Simulation summary

## Mn3HgSe2Te2 (space group P3m1, no. 156)
r2SCAN results
remark: not the ground state
net moment: 1.9 μB per atom

## FePt2Cd (space group P4/mmm, no. 123)
PBEsol+SOC results
net moment: 0.9 μB per atom

## SrCr2F6 (space group P-31m, no. 162)
PBEsol results
net moment: 0.9 μB per atom

## LuScTi4Co6 (space group I4/mmm, no. 139)
r2SCAN+rVV10 results
net moment: 0.4 μB per atom

## MnPt5 (space group P4/mmm, no. 123)
r2SCAN results
remark: not the ground state
net moment: 0.6 μB per atom

## CdV2Te4 (space group C2/m, no. 12)
LDA results
net moment: 0.6 μB per atom

## CrC (space group Fm-3m), -1.6% biaxial strain in the (110) plane
optB88-vdW results
net moment: 0.7 μB per atom

## VGe2I6 (space group C2/m, no. 12)
rVV10 results
net moment: 0.3 μB per atom

## PtNO2F6 (space group Cmmm, no. 65)
vdW-DF2 results
net moment: 0.1 μB per atom

## CeScSi (space group I4/mmm, no. 139)
r2SCAN+SOC results
net moment: 0.6 μB per atom

## CsOsF6 (space group R-3, no. 148)
r2SCANh results
net moment: 0.4 μB per atom

## TaAgNiCu (space group I-4m2, no. 119), fixed TaRhNiCu cell
PBEsol results
net moment: 0.0 μB per atom

## Co2FeAl (space group Fm-3m), -1.2% uniaxial strain along [001]
PBEsol+SOC results
net moment: 1.2 μB per atom
expt.: unstrained Co2FeAl (Fm-3m): saturation moment per atom 1.32 μB (low temperature compared to Tc, SQUID magnetometry)

## K2MnCl4Br2 (space group I4/mmm), +1.2% biaxial strain in the (001) plane
DD-r2SCANH results
net moment: 0.3 μB per atom

## B19 TiAu martensite, +0.5% equibiaxial strain in (001)
r2SCAN+rVV10 results
net moment: 0.6 μB per atom

## Cu3AuF8 (space group C2/m, no. 12)
r2SCAN+rVV10 results
remark: not the ground state
net moment: 0.2 μB per atom